Calculated properties

Compound	Space group	System	Method	Remark	Result
a free-standing (110) film of 7 cation layers cut from cubic (fluorite, Fm-3m) CeO2	-	bare	one-shot HSE06 on r²SCAN+rVV10 orbitals and geometries	not checked against measurements	surface energy (mean of both faces) 1.17 J/m²; energy relative to the bulk cubic (fluorite, Fm-3m) phase 433.6 meV per cation
monoclinic (P21/c) HfO2 with uncompensated vacancies on 1.56% of the O sites	-	clamped to the polar phase's (111) plane at -2% biaxial strain, in its own lowest orientation, Hf32O63 cell	r²SCAN+rVV10	not checked against measurements; the monoclinic phase is strongly distorted	shortest edge of the pseudocubic cell 5.011 Å; middle edge of the pseudocubic cell 5.143 Å; longest edge of the pseudocubic cell 5.332 Å
clean W(110) surface	-	surface W atom (bonded to 10 W, and to O of the adsorbate; 0.1 Å above the adsorbate-free surface's top heavy atom; one of 2 alike) beside intact adsorbed tricarbonyl(2,3-dimethylbutadiene)ruthenium, θ = 0.88 nm⁻²	r²SCAN+rVV10	at best metastable, as a reacted form is lower	shortest bond length W-W 2.69 Å; longest bond length W-W 3.24 Å; bond length W-O (to the adsorbate) 2.26 Å
gas-phase reaction [SnH2]2 → 2 SnH2	-	-	ωB97M(2)//PBE0-D3(BJ)	not checked against measurements	dissociation enthalpy at 298 K 155.4 kJ/mol
AlN(10-10) surface with each top-layer Al capped by one NH2 and each top-layer N by one H	-	band of the bend of NH bonded to three Al (the 4th highest in wavenumber of 4 such; one mode per cell) at the reacting site after the step N-H* + SiMe3(NMe2) → N-SiMe3* + HNMe2, supercell cross-section 0.9 nm²	DFT (PBEsol)	not checked against measurements; the product may have lower forms; rough, from few k-points	infrared intensity (per cell, summed over both in-plane directions) 270 km/mol
4H-SiC(000-1) slab with the remaining surface sites capped by H atoms	-	reaction H(g) + SiH2Cl* → SiH2* + HCl(g) (abstraction by a radical) at a surface C atom, H* on a neighboring C, 0.98 nm² periodic cell	r²SCAN+rVV10	not checked against measurements	adsorption energy before reaction (negative if bound) -0.09 eV; reaction energy (from the separated reactants to the separated products) 0.18 eV; reaction energy (from the separated reactants to the adsorbed products, before desorption) 0.03 eV; desorption energy of the gaseous product 0.15 eV
an O vacancy in amorphous In-Ga-Zn oxide (In:Ga:Zn = 2:3:1)	-	174-atom sample no. 6	DD-PBE0 + transition-state theory with r²SCAN prefactors	a learned potential made the glass; not checked against measurements; a lower path may be missing	log10 of the defect's diffusivity in cm²/s (at 100 °C, Fermi level at the conduction band minimum, with trapping at charge 0) -31.0; log10 of the defect's diffusivity in cm²/s (at 200 °C, Fermi level at the conduction band minimum, with trapping at charge 0) -24.6; log10 of the defect's diffusivity in cm²/s (at 300 °C, Fermi level at the conduction band minimum, with trapping at charge 0) -20.4; log10 of the defect's diffusivity in cm²/s (at 400 °C, Fermi level at the conduction band minimum, with trapping at charge 0) -17.4
an isolated pair of neutral C and Ti atoms	-	lowest electronic state found, head-on collision, by centre-of-mass energy	scalar-relativistic Hartree-Fock	not checked against measurements	distance of closest approach (at 3 eV) 1.349 Å; distance of closest approach (at 10 eV) 1.131 Å; distance of closest approach (at 30 eV) 0.929 Å; distance of closest approach (at 100 eV) 0.717 Å; distance of closest approach (at 300 eV) 0.526 Å; distance of closest approach (at 1000 eV) 0.3269 Å
a shorted capacitor of wurtzite Al0.67Sc0.33N (0001) between Al(111) electrodes	-	8 cation planes thick, ordered alloy with zigzag chains of the rarer cation, fcc Al strained to fit the film, abrupt single-domain model, with 1/3 F added for each outermost cation at its top interface, polarized toward the top interface	TASK on r²SCAN+rVV10 geometries	not checked against measurements; an electrode reconstructed; an electrode reconstructed in the reference capacitor	shift of the top interface's electron barrier from the stoichiometric interface's -0.47 eV
SiO2 glass with six Si atoms per OH group (represented by Si36O75H6)	-	one HCl molecule, passing through a ring of 10 Si and 10 O at one periodic cell's bottleneck, centred 0.68 Å from the nearest atom of the undisturbed structure, closest contact 1.56 Å between H of the gas and O of the glass	rev-vdW-DF2 on r²SCAN+rVV10 geometries	not checked against measurements; the glass is a bond-switching model; the top is approximate, as no saddle converged	barrier to permeation (highest point of the easiest path through the glass, relative to the free gas) 1.64 eV; barrier to diffusion (highest point of the easiest path through the glass, relative to the lowest site) 2.04 eV
the gas-phase dissociation CrO2Br2 → CrOBr2 + O	-	-	r²SCAN-D4//ωB97X-D3(BJ)	not checked against measurements; the double hybrid and the other functionals disagree	bond dissociation energy at 0 K 4.73 eV
C14 Be2Mo	-	r2SCAN-relaxed structure	r²SCAN + Boltzmann transport with a constant relaxation time	this method missed its lab check on Hall coefficients for a constant mean free path; the mean Hall coefficient's sign depends on the scattering that is assumed	ordinary weak-field Hall coefficient at 295 K (negative if electron-like) (field along a) -4.10 ×10⁻¹⁰ m³/C; ordinary weak-field Hall coefficient at 295 K (negative if electron-like) (field along c) 2.25 ×10⁻¹⁰ m³/C; ordinary weak-field Hall coefficient at 295 K (negative if electron-like) (averaged over directions) -1.98 ×10⁻¹⁰ m³/C
non-crystalline HfO2 carrying 6.7 fluorine atoms per nm² of surface	-	surface F atom (bonded to Hf; level with the surface's top heavy atom)	PBEsol ΔSCF on r²SCAN+rVV10 geometries	its lab check passed, but had no case like this; one small patch, and a learned potential made the glass; the surface is metastable, as it has a lower form	core-level F 1s binding energy (from the vacuum level, calibrated to one measured line) 690.52 eV
polar orthorhombic (Pca21) Hf0.5Zr0.5O2 with Mg on 3.12% of the cation sites and compensating vacancies on 1.56% of the O sites	-	stress-free, one quasi-random Zr16Hf15MgO63 cell	DFT (LDA)	not checked against measurements	Hill bulk modulus 225 GPa; Hill shear modulus 107 GPa
reaction HfF2(g) + e⁻ → HfF⁺(g) + F⁻(g) + e⁻	-	-	ωB97M-V//ωB97X-D3(BJ)	not checked against measurements; the spin-orbit correction may lower a closed shell slightly too much; spin-contaminated	thermochemical threshold energy at 0 K 10.52 eV
titanium disilicide (TiSi2)	#63	O interstitial migration	PBEsol on rescaled r²SCAN geometries	not checked against measurements; reaching this path from the most stable site may cost more	migration barrier for diffusion within the (010) plane (without zero-point energy) 0.69 eV; migration barrier for diffusion within the (010) plane (with zero-point energy from r2SCAN) 0.67 eV